First-principles data

According to N12, Fr2NaGaClF5 (I4mm) (remark: doubtful: it includes the strain energy of another functional's geometry) has an excess enthalpy over a mechanical mixture of Fm-3m Fr2NaGaF6 and Fm-3m Fr2NaGaCl6 of 41.63 meV per atom.

According to N12, Fr2NaGaCl3F3 (Fmm2) (remark: doubtful: it includes the strain energy of another functional's geometry) has an excess enthalpy over a mechanical mixture of Fm-3m Fr2NaGaF6 and Fm-3m Fr2NaGaCl6 of 44.10 meV per atom.